Computed values

With GGA-PBEsol, we obtain for CeNiSb2 (#129) a calculated band gap of 0.00 eV.

Calculations on NiCu3Al (#8) with GGA-PBEsol yield a calculated band gap of 0.00 eV.

With HSE06@PBE, we obtain for LaCO(010) surface (#12) (d_slab = 5.9 Å) a calculated band gap of 4.31 eV.

With HSE, we obtain for MgPd2Zn (Immm) a calculated band gap of 0.00 eV.